Computed values

the gas-phase dissociative electron attachment e⁻ + Co(allyl)(CO) → Co(CO) + allyl⁻ by B2GP-PLYP-D3(BJ)//ωB97X-D3(BJ) (remark: not checked against measurements) → minimum energy thermochemically required for the reaction at 0 K 2.46 eV